Calculated properties

crystal; system; method; remark; quadrupole coupling C_Q of ⁷¹Ga [MHz]
a-InGaZnO₄ obtained at a quenching rate of 270 K ps⁻¹; "Ga atom (bonded to 4 O; 3.86 Å from the defect) at interstitial H (charge -1; as H on metal; nearest metals Ga at 1.6 Å, Zn at 3.0 Å, In at 3.0 Å, Zn at 3.1 Å and Ga at 3.2 Å)"; HSE06 on r2SCAN geometries; "such values missed their lab check; a learned potential made the glass; usually not the lowest form at this charge; includes a lasting rearrangement of the glass; the sign means little, as η is near 1"; -19.4